DFT results

Crystal & Space group & System & Method & Result \\
\hline
La2PdGa10 & - & (101) thin film, about 13 Å thick, orientation given in the ordered crystal's axes, with indium in place of the outermost gallium & PBEsol & near-Fermi-level density of states (DOS, window half-width ≈ 0.2 eV) 0.346 states/eV per atom \\
tetragonal Ti3VC2N2 & P4/mmm & Sn replacing vanadium, substituted fraction x = 1/4 & SG4 & near-Fermi-level density of states (DOS, window half-width ≈ 0.4 eV) 0.406 states/eV per atom \\
(100) orthorhombic FrCuO2 surface & Cmcm & 8.2 Å thin film & r2SCAN+D4 & ionization potential 3.72 eV \\
monoclinic Au7Al5 & C2/m & Tl replacing Al (12-fold site), substituted fraction x = 1/15 & r2SCAN+D3(BJ)-ATM & substitution energy E_sub 1.54 eV \\
orthorhombic CdGaNO & Pca21 & In replacing Ga, substituted fraction x = 1/8 & HSE06 & substitution energy E_sub 1.47 eV \\
CaMnF6 & C2/m & (100) surface, 11.7 Å film & vdW-DF-cx & ionization potential 7.50 eV \\
Rh7In & Fm-3m & neutral Rh vacancy (next to 12 Rh), 32-atom cell & HSE06 & near-Fermi-level density of states (DOS, window half-width ≈ 0.4 eV) 0.705 states/eV per atom \\
(001) tetragonal La4Zn2O surface & I4/mmm & 21.8 Å thin film & PBEsol & WF 2.29 eV \\